Computed values

[r²SCAN+rVV10] CsSiPTe (C2): density = 4.09 g/cc, formation energy ΔE_cp relative to the most competing phases = 108 meV/atom, atomisation energy per atom = 3.47 eV/atom
[r²SCAN+rVV10] AlB2-type LuSi2: density = 7.21 g/cc, formation energy ΔE_cp relative to the most competing phases = 136 meV/atom, atomisation energy per atom = 5.20 eV/atom, density of states at the Fermi level = 0.59 per eV per atom [observed: LuSi2 (phase not stated): density = 7.81 g/cm³ (X-ray density)]
[optB86b-vdW] monoclinic BiSbCl2 (C2/m): atomic volume = 30.6 Å³ per atom
[r²SCAN with independent particles and HSE06's gap] orthorhombic Ti3O3N2 (Cmcm): electronic contribution to the relative permittivity at the independent-particle level = 6.87, ν_d = 10.4, variation of the optical absorption onset with polarisation = 0.57 eV, theoretical maximum solar cell efficiency for a film 500 nm thick = 5.6 %, α at λ = 589 nm = 0.00 per μm
[Boltzmann equation in PET-OMat (on a structure that the potential relaxed and DFT didn't)] CeNiSn (F-43m), temperature: 300: directionally averaged lattice contribution to the thermal conductivity at 300 K (MLFF + BTE) = 5.00 W/(m·K), lattice thermal conductivity (LTC) along the highest-LTC direction, MLFF-based BTE, 300 K = 5.00 W/(m·K), min. principal κ_L (300 K, BTE, MLIP) = 5.00 W/(m·K), lattice thermal conductivity anisotropy ratio κ_max/κ_min at 300 K (BTE, machine-learned potential) = 1.00, direction-averaged LTC in the isotopically pure limit at 300 K (MLP-based phonon BTE) = 5.10 W/(m·K), avg. phonon linewidth/frequency (300 K, BTE, ML potential) = 1.6 %
[r2SCAN] trigonal AuGe2Te3 (P-3m1): heat of formation = 0.01 eV/atom
[r²SCAN+rVV10, averaged at 300 K] rhombohedral Ba2ZnTeO6 (R-3m): average hole effective mass = 2.25 m₀
[r²SCAN, for the best-conducting or the mean polarisation] CuGaAl (P4/nmm): lowest plasmon energy for the electric field along the most conductive direction or averaged over directions = 15.20 eV
[r2SCAN] cubic perovskite SrVO3: density = 5.47 g/cc, formation energy ΔE_cp relative to the most competing phases = -16 meV/atom, atomisation energy per atom = 6.04 eV/atom, density of states at the Fermi level = 0.27 per eV per atom
[r²SCAN+rVV10] CsCaICl2 (Cmcm) (remark: or more): effective hole mass m_h* along the direction of largest mass = 50 m₀
[HSE06] matlockite-type BiOBr: calculated E_g = 3.08 eV [observed: band gap = 2.8 eV (matlockite (PbFCl type), approximate)]
[r²SCAN+D3] orthorhombic ArCl2 (Ibam): magnetic moment per atom = 0.00 μB per atom